First-principles data

At the SevenNet-0 (machine-learned potential) level, monoclinic ordered AgInTe1.5Se0.5 in C2, no. 5 shows a formation energy per atom of -0.34 eV per atom. According to r2SCAN, monoclinic ordered In1.5Ga0.5NSb in Cm, no. 8 has a formation energy per atom of 0.05 eV per atom. According to PBEsol, monoclinic TaLuSe4 in C2/c, no. 15 has a formation energy per atom of -1.04 eV per atom. According to AM05, Ba2LaAu in P4/mmm has a formation energy per atom of -0.18 eV per atom. According to r²SCAN+SOC, trigonal GaPd3Mg2 in P-3m1, no. 164 has a formation energy per atom of -0.72 eV per atom. At the r²SCAN+D4 level, tetragonal ordered AgIn0.5Al0.5Se2 in I-4, no. 82 shows a formation energy per atom of -0.62 eV per atom. According to r²SCAN+SOC, PdPt3Ag2Ga2 in I4mm has a formation energy per atom of -0.41 eV per atom. At the r2SCAN level, cubic gallium niobate in F-43m, no. 216 shows a formation energy per atom of -2.44 eV per atom.